Computed values

compound, symmetry, case, theory, remark, highest stable charge state [e], lowest stable defect charge state [e]
rock-salt PbSe, Fm-3m, Br on Se's site, DD-RSH-CAM, a further charge may be stable; this method missed its lab check, 1, 0.00
ferroelectric Bi2O9SrTa2, -, indium dopant on a tantalum site (In_Ta), HSE06, a further charge may be stable, 0.00, -2
rutile O2Ti, P4_2/mnm, molybdenum interstitial (Mo_i), HSE06, a lower state may be missing; a further charge may be stable; this method missed its lab check, 6, 0.00
ordered Sc0.125Al0.875N, Cm, "selenium dopant on a nitrogen site (Se_N), an ordered alloy, on the 2a site with 4 Al neighbours at a mean 1.94 Å", r²SCAN with HSE06 band edges, a further charge may be stable; this method missed its lab check, 1, 0.00